Calculated properties

LaY3Pd4O10 (space group Pm), +2.4% biaxial strain in the (001) plane, other dimensions held; PET-MAD-S 1.6 (machine-learned potential); strain energy per atom 15.77 meV atom⁻¹; ⟨σ_∥⟩ (tension positive) 7.691 GPa
GaAl₃Sb₃As (space group Pmm2), +1.5% biaxial strain in the (100) plane, other dimensions held; SevenNet-l3i5 (machine-learned potential); strain energy per atom 4.633 meV atom⁻¹; ⟨σ_∥⟩ (tension positive) 1.656 GPa
Si₃GeSn₂ (space group I4̄m2), +2% biaxial strain in the (001) plane; DFT-LDA; strain energy per atom 6.614 meV atom⁻¹; ⟨σ_∥⟩ (tension positive) 2.138 GPa
ordered Hf₀.₅Ti₀.₅S₂ (space group P3̄m1), +3.6% biaxial strain in the (0001) plane; SCAN+rVV10; strain energy per atom 27.12 meV atom⁻¹; ⟨σ_∥⟩ (tension positive) 5.674 GPa
ordered Mg₀.₂Cd₀.₈O (space group I4/m), +1% biaxial strain in the (100) plane; SevenNet-0 (machine-learned potential); strain energy per atom 1.317 meV atom⁻¹; ⟨σ_∥⟩ (tension positive) 1.609 GPa
galena (lead sulfide), +3% shear strain between [110] and [001]; r2SCAN+rVV10; strain energy per atom 1.476 meV atom⁻¹; shear stress 0.602 GPa
Ag₃CuCl₄ (space group I4̄2m), +3.6% biaxial strain in the (100) plane, other dimensions held; GFN1-xTB (tight binding); strain energy per atom 18.21 meV atom⁻¹; ⟨σ_∥⟩ (tension positive) 2.950 GPa
TlHfS₂Cl (space group P2₁/m), -1.5% uniaxial strain along [010]; DFT (PBEsol); strain energy per atom 1.555 meV atom⁻¹; uniaxial normal stress (compression negative) -1.306 GPa
strontium dialuminate (space group C2/c), -2% uniaxial strain along [010]; r2SCAN meta-GGA; strain energy per atom 2.716 meV atom⁻¹; uniaxial normal stress (compression negative) -3.279 GPa
ordered Mg₀.₅Cd₀.₅Te (space group P4̄m2), +1.2% biaxial strain in the (001) plane; SG4; strain energy per atom 0.973 meV atom⁻¹; ⟨σ_∥⟩ (tension positive) 0.412 GPa
tetragonal perovskite potassium niobate, +1% uniaxial strain along [001]; DFT (PBEsol); strain energy per atom 0.464 meV atom⁻¹; uniaxial normal stress (compression negative) 1.082 GPa
Cu2CdSiS2Te2 (space group C2), +2% uniaxial strain along [001]; r2SCAN+D3(BJ)-ATM; strain energy per atom 1.400 meV atom⁻¹; uniaxial normal stress (compression negative) 0.998 GPa
CaMg₂CdO₄ (space group Cmmm), -3% biaxial strain in the (001) plane; PET-OMat-S (machine-learned potential); strain energy per atom 18.02 meV atom⁻¹; ⟨σ_∥⟩ (tension positive) -8.249 GPa
SnPbGe₄S₂Te₄ (space group Cm), +3% biaxial strain in the (001) plane; PET-OMAD-S (machine-learned potential); strain energy per atom 7.276 meV atom⁻¹; ⟨σ_∥⟩ (tension positive) 1.479 GPa
ZrAl3-type Pd₃In (space group I4/mmm), -1% biaxial strain in the (100) plane; PET-MAD-S 1.6 (machine-learned potential); strain energy per atom 1.790 meV atom⁻¹; ⟨σ_∥⟩ (tension positive) -1.835 GPa
In₂Bi₂Se₅ (space group P3̄m1), -4.5% biaxial strain in the (0001) plane; r2SCAN+D3(BJ); strain energy per atom 28.14 meV atom⁻¹; ⟨σ_∥⟩ (tension positive) -3.870 GPa
Cu₂Al₂SeS₃ (space group C2), +1% uniaxial strain along [010]; DFT (PBEsol); strain energy per atom 0.357 meV atom⁻¹; uniaxial normal stress (compression negative) 0.615 GPa
chalcopyrite MgSiP2 (space group I-42d), -2.25% uniaxial strain along [001]; WC; strain energy per atom 0.886 meV atom⁻¹; uniaxial normal stress (compression negative) -0.579 GPa
aluminum niobate (space group I4̄m2), +2% biaxial strain in the (001) plane; PET-OMat-S (machine-learned potential); strain energy per atom 8.654 meV atom⁻¹; ⟨σ_∥⟩ (tension positive) 5.374 GPa
shirokshinite (KNaMg₂Si₄O₁₀F₂), -3% uniaxial strain along [100]; PET-MAD-S 1.6 (machine-learned potential); strain energy per atom 6.870 meV atom⁻¹; uniaxial normal stress (compression negative) -6.054 GPa
Cs₃H₂F (space group Immm), +1.5% biaxial strain in the (001) plane; PBEsol+D3(BJ); strain energy per atom 1.241 meV atom⁻¹; ⟨σ_∥⟩ (tension positive) 0.480 GPa
Cs₂SeI₄ (space group I4/mmm), +2.4% biaxial strain in the (001) plane; DFT (PBEsol); strain energy per atom 1.940 meV atom⁻¹; ⟨σ_∥⟩ (tension positive) 0.247 GPa
magnesium selenide (space group P4₂/mnm), +1.12% shear strain between [001] and [110]; r2SCAN meta-GGA; strain energy per atom 0.158 meV atom⁻¹; shear stress 0.168 GPa
GaAlN2 (space group Pmn21), -3% biaxial strain in the (001) plane; PET-OMat-S (machine-learned potential); strain energy per atom 28.69 meV atom⁻¹; ⟨σ_∥⟩ (tension positive) -14.35 GPa
δ-hafnium nitride, +5.4% shear strain between [110] and [001]; HSE06 hybrid DFT (remark: doubtful); strain energy per atom 13.01 meV atom⁻¹
VFeCoGa (space group F4̄3m), +1.6% biaxial strain in the (001) plane; SevenNet-0 (machine-learned potential); strain energy per atom 2.607 meV atom⁻¹; ⟨σ_∥⟩ (tension positive) 2.319 GPa
TaNbBi2 (space group Pmm2), +1% biaxial strain in the (010) plane; r2SCAN meta-GGA; strain energy per atom 1.315 meV atom⁻¹; ⟨σ_∥⟩ (tension positive) 0.858 GPa
SnBi₂Se₂Te₂ (space group R3m), +1.6% biaxial strain in the (0001) plane, other dimensions held; r2SCAN+rVV10; strain energy per atom 4.853 meV atom⁻¹; ⟨σ_∥⟩ (tension positive) 1.504 GPa
LiTaIrAl (space group F4̄3m), +3% biaxial strain in the (001) plane; PET-MAD-S 1.6 (machine-learned potential); strain energy per atom 17.89 meV atom⁻¹; ⟨σ_∥⟩ (tension positive) 6.526 GPa
LiSi₂P₃ (space group Imm2), +0.75% shear strain between [001] and [100]; rev-vdW-DF2; strain energy per atom 0.150 meV atom⁻¹; shear stress 0.333 GPa
MgBi₂O₆ (space group P4₂/mnm), +2% uniaxial strain along [001]; N12; strain energy per atom 3.151 meV atom⁻¹; uniaxial normal stress (compression negative) 4.037 GPa
InGaAl₂O₆ (space group R3̄), +1% uniaxial strain along [0001]; r2SCAN meta-GGA; strain energy per atom 0.900 meV atom⁻¹; uniaxial normal stress (compression negative) 2.736 GPa